Calculated properties

Formula; System; Functional; Remark; Result
adsorbed Si2H6 on tetragonal MoSi2(112) (Si termination, 16.9 F/nm² preadsorbed); 1.24 nm² cell; rev-vdW-DF2; "the surface itself rearranges; the layer has a lower arrangement that the search missed; may include a further rebuilding of the surface"; "longest Si–H bond in the adsorbed species 1.50 Å; Si–Si bond length in the adsorbate 2.35 Å"
SiH3OCH3 adsorbed on the Si-terminated HfSi(210) surface (b < c < a); -; rev-vdW-DF2; -; longest Si–H bond in the adsorbed species 1.66 Å